Calculated properties

When NaCrSe₂ (R3m) is calculated with PBEsol+U, the mean electron mass is 0.33 electron masses.

We ran r²SCAN on neutral P(Sb) in GaAlPSb (P2/m) (32-atom cell, chemical potentials of the pure elements) and found that its defect formation energy is -0.9 eV.

We ran r²SCAN on Y(Zr) (site 2 of 3) in Zr₃TiSb₂As₂ (P3m1) (1/12 substitution) and found that its density of states within about 0.4 eV of the Fermi level is 0.400 states/eV per atom.

We ran optB88-vdW on LaNiRuGe₂(100) surface (I4̄m2) (slab thickness = 8.1 Å) (remark: doubtful: the cells may differ in a second way, such as a distortion that only some of them made, so their differences needn't come from the stated change) and found that its density of states within about 0.2 eV of the Fermi level is 0.572 states/eV per atom.

We ran HSE on NaAcPb₂Se₂S₂ (Imm2) and found that its theoretical band gap is 1.6 eV.

When Sc₅ZrRu₆ (C2/m) is calculated with GGA-PBEsol, the density of states within about 0.4 eV of the Fermi level is 0.810 states/eV per atom.

When the (110) surface of TaPt2 (I4/mmm) (4.8 Å film) is calculated with GGA-PBEsol, the density of states within about 0.2 eV of the Fermi level is 0.678 states/eV per atom.

When Cl(Se) in Ti₅Se₄ (I4/m) (1/12 substitution) is calculated with HSE, the density of states within about 0.4 eV of the Fermi level is 0.508 states/eV per atom.

When Sb₂OS₂(100) surface (Cmc2₁) (slab thickness = 7.7 Å) is calculated with rVV10 (remark: doubtful: it includes the strain energy of another functional's geometry), the surface energy is 0.5 J/m².

When the (11-20) surface of YNi4GaAl2 (R-3m) (8.0 Å film) is calculated with r²SCAN, the density of states within about 0.2 eV of the Fermi level is 0.554 states/eV per atom.

When Nb(V) in VPt₃ (Pm3̄m) (1/8 substitution) is calculated with HSE (remark: doubtful: it includes the strain energy of another functional's geometry), the substitution energy is -0.6 eV.

When the (100) surface of Cs2NiH4 (I4/mmm) (9.1 Å film) is calculated with GGA-PBEsol, the ionization potential is 3.1 eV.

When corundum-type V2O3 (R-3c) is calculated with r2SCAN+rVV10, the density of states within about 0.4 eV of the Fermi level is 0.480 states/eV per atom, the spin polarisation near the Fermi level is 99.02 % and the largest spin moment on one atom is 1.657 μB. Experimentally, it has an ordered moment of 1.2 μB (for V).

We ran r²SCAN on perovskite NaFeF₃(100) surface (slab thickness = 5.7 Å) and found that its ionization potential is 3.9 eV.

We ran r2SCAN+SOC on neutral Va(Al) in AuAl (P4/nmm) (supercell size: 32 atoms) and found that its density of states within about 0.4 eV of the Fermi level is 0.207 states/eV per atom.

When neutral Va(Sr) in Sr₂CaAu₄Ga₃ (P4̄m2) (supercell size: 30 atoms) is calculated with HSE, the density of states within about 0.4 eV of the Fermi level is 0.405 states/eV per atom.

When Cr(Co) in Heusler Co₂MnGa (1/16 substitution) is calculated with r²SCAN (remark: doubtful), the density of states within about 0.4 eV of the Fermi level is 0.712 states/eV per atom, the spin polarisation near the Fermi level is 9.43 %, the net spin moment of the cell is 31.88 μB and the largest spin moment on one atom is 3.157 μB.

When BaSnO₃(010) surface (C2/c) (slab thickness = 10.4 Å) is calculated with HSE, the electron affinity is 2.0 eV. Experimentally, BaSnO3 (Pm-3m) has an electron affinity of 3.91 eV.

When Se substituting for P in BaSrPd2P2 (P-3m1) (1 in 8) is calculated with BEEF-vdW, the density of states within about 0.4 eV of the Fermi level is 0.528 states/eV per atom.

When KLaSSe (R3m) is calculated with HSE, the lattice constant a is 4.354 Å, the lattice constant c is 22.51 Å, the density is 3.897 g/cm³, the mean distance to the nearest neighbour is 3.042 Å and the shortest distance between two atoms is 2.916 Å.

When Magnéli phase Ti₅O₉ is calculated with BEEF-vdW (remark: doubtful: it includes the strain energy of another functional's geometry), the energy of formation is -3.0 eV per atom. In the lab, it shows a formation enthalpy of -4319.5 kJ/mol, or -3.1978 eV/atom (298 K).

We ran GGA-PBEsol on Zr₅Al₃(101) surface (I4/mcm) (slab thickness = 12.0 Å) and found that its work function is 3.8 eV. In the lab, Zr5Al3 (phase not stated) shows a work function of 3 eV (1550 K, approximate).

We ran LAK on a sheet of WMoS₃Se (P2/m) (1 ML) and found that its theoretical smallest direct gap is 1.872 eV.

When a neutral Co-on-Ti antisite in Ti2CoNi2Si4 (P-3m1) (36-atom cell) is calculated with HSE, the density of states within about 0.4 eV of the Fermi level is 0.235 states/eV per atom, the spin polarisation near the Fermi level is 39.35 %, the net spin moment of the cell is 1.052 μB and the largest spin moment on one atom is 2.205 μB.